First-principles data

1. RuAl(110) on Mo2C(101) (ζ-Fe2N structure): r2SCAN+rVV10 interfacial cleavage energy 4.23 J/m2, interfacial work of adhesion (bounded above by 2γ of the metal) 4.23 J/m2, equilibrium wetting angle θ_eq 55.6 °, interlayer distance at the interface 1.71 angstrom
2. Imma Zn2SnO4 (010) [spinel (110)] covered by R3m GeTe (11-20): r2SCAN+rVV10 work of separation (WoS) 1.39 J/m2, minimum distance across the interface d_min 1.92 angstrom, interfacial dipole energy 0.558 eV
3. bilayer SnO: r2SCAN+rVV10 (remark: this method failed a lab check: normal stiffness) normal stiffness 84.5 GPa/nm
4. In0.1875Ga0.8125As0.625Sb0.375/Al0.9375In0.0625As heterojunction, coherently strained to (110)-oriented InP: HSE06 with spin–orbit coupling electron barrier from In0.1875Ga0.8125As0.625Sb0.375 into Al0.9375In0.0625As 0.476 eV, hole barrier from In0.1875Ga0.8125As0.625Sb0.375 into Al0.9375In0.0625As 0.766 eV, theoretical bandgap of In0.1875Ga0.8125As0.625Sb0.375 0.555 eV, theoretical bandgap of Al0.9375In0.0625As 1.80 eV
5. Mg/Ge (110): r2SCAN with HSE06 band edges Schottky barrier Φ_n 0.576 eV, Schottky barrier Φ_p 0.0767 eV
6. B6Cr5(101) surface (space group Cmmm), nonmagnetic calculation: PBEsol surface energy σ 2.9 J/m2
7. P63/mmc C (0001) covered by P63/mmc Ti2AlC (0001), coincidence cell 2: r2SCAN+rVV10 work of separation (WoS) 2.51 J/m2, minimum distance across the interface d_min 2.19 angstrom, junction contact potential 0.420 eV
8. 4H-SiC covered by a-La0.7Al0.3O1.5: r2SCAN (remark: a learned potential made the glass) dielectric layer mass density 5.41 g cm⁻³, optical dielectric constant of the insulator 3.78